HfSi3O8 in Fmm2 / PBEsol / longest distance from Si to its first shell of neighbours: 1.626 Å